Ba3Mg4Si4 (space group #139)
functional: PBE
magnetization M: 0.00 μ_B/atom